Within rev-vdW-DF2//r2SCAN+rVV10, AlMe2Cl adsorbate on pristine NiO(100) (non-dissociative adsorption, θ = 0.73 nm⁻²) (remark: not checked against measurements; no Hubbard U; counts from the monomer, though the vapour can be largely dimers) is found to have a binding energy to the surface (negative if bound) of -2.21 eV.